Simulation summary

harmonic transition-state theory on r²SCAN+rVV10//rev-vdW-DF2 gives acac loss from adsorbed Ru(acac)2(CO)2, giving Ru(acac)(CO)2* and acac*, over Ru(0001) at a precoverage of 12.6 Si atoms per nm² (1.59 nm² cell, acac: acetylacetonate) (remark: the same calculation in rev-vdW-DF2 missed its lab check on clean surfaces' barriers; the layer has a lower arrangement that the search missed; the search may have missed a lower arrangement of the layer; the path may rise further; only an estimate, as no saddle converged; may be too fast, as any rise to the separated fragments isn't counted) a log10 of the reaction probability per incident gas molecule at 300 °C of -2.1.

harmonic transition-state theory on RPBE//rev-vdW-DF2 gives MoF5* → MoF4* + F* on Mo(110) precovered with 10.7 O/nm² (in-plane cell area 1.12 nm²) (remark: the layer has a lower arrangement that the search missed; the barrier may be too high, as the path starts above the reactants' lowest state; the layer rearranges into a higher form than its reference, and a lower one may exist; may be too fast, as any rise to the separated fragments isn't counted) a log10 γ (reaction probability per gas-phase collision with the surface, no blocking by the layer, 300 °C) of -14.8.